Crystal, Symmetry, System, Theory, Remark, Result, lab value
monoclinic AlInN6Sc4, C2/m, +2% strain applied along the [001] axis, PBE, doubtful, mean electronic dielectric constant ε_∞ 9.243; long-wavelength refractive index n_∞ averaged over polarisation directions 3.040, -
hexagonal CFKO3Sr, P-6m2, "+2% (0001) biaxial strain, out-of-plane dimension fixed", PET-OMat-S+D3(BJ) (machine-learned potential), -, strain energy E_s 4.855 meV atom⁻¹; mean in-plane normal stress in the tension-positive convention 2.254 GPa, -
rhombohedral CaF4Pb, R-3m, (0001)-plane biaxial strain: +1%, PBEsol, -, ε_⊥ (normal to the (0001) plane) -1.030 %, -
NaScSTe, R3m, R3m order with 50% unlike pairs, r2SCANh, doubtful: it includes the strain energy of another functional's geometry, ΔE relative to the R3m ordered structure (33% unlike pairs) 10.42 meV atom⁻¹, -
hexagonal HfN2Nb, P-6, -, PET-OMat-S (machine-learned potential), -, Hill shear modulus 144.1 GPa; E_Hill 363.5 GPa; elastic stiffness constant C11 419.5 GPa; elastic stiffness constant C12 176.7 GPa; elastic stiffness constant C13 138.9 GPa; elastic stiffness constant C33 541.7 GPa, -
monoclinic Al3GaIn4N8, Cm, -, LAK, -, calculated min. direct gap 1.395 eV, -
tetragonal Ge3Ta5, I4/mcm, (001)-plane biaxial strain: -0.75%, PBE, -, a 6.616 Å; c-axis length 12.19 Å; ρ 13.98 g/cm3; average nearest-neighbor distance 2.640 Å; minimum distance from Ge to its nearest neighbors 2.551 Å; distance from Ge to its farthest first-shell neighbor 3.047 Å, "unstrained Ge3Ta5 (α, I4/mcm): a = 6.599, c = 12.01 Å"
rhombohedral Hg4SSeTe2, R3m, -, Stillinger-Weber (force field), -, elastic stiffness constant C44 15.23 GPa; VRH Poisson's ratio 0.350; polycrystalline longitudinal sound velocity 2.945 km s⁻¹; transverse wave speed c_T in a polycrystalline solid 1.415 km s⁻¹; Debye temperature Θ_D from the average sound velocity 152.6 K, -
dhcp Al, -, (0001)-plane biaxial strain: +1%, PBE, -, ε_⊥ (normal to the (0001) plane) -0.411 %, -
monoclinic As2Ga7N2P3, Cm, -, SevenNet-0 (machine-learned potential), -, Hill shear modulus 25.81 GPa; E_Hill 68.56 GPa, -
hexagonal ordered CdS0.5Se0.5, P-6m2, (0001)-plane biaxial strain: +1.2%, HSE06, -, calculated min. direct gap 0.651 eV, -
tetragonal SbSe5Ta, I4mm, -, r2SCAN+rVV10, -, electronic DOS in a window of about ±0.2 eV centered on the Fermi energy 0.424 states/eV per atom, -
orthorhombic ReTaV, Imma, +2% strain applied along the [001] axis, PBE, -, electronic DOS in a window of about ±0.2 eV centered on the Fermi energy 0.919 states/eV per atom, -
rhombohedral B3Ga3Gd, R3m, -, PBEsol, -, calculated bandgap 0.00 eV, -
Al2TeSe, P-6m2, +3% shear strain between [11-20] and [0001], r2SCAN+D4, doubtful, m_e* 0.48 m₀, -
orthorhombic Co4CuNi3, Pmmm, under an applied pressure of 6 GPa, LDA, -, magnetic moment per atom 0.98 μB per atom, -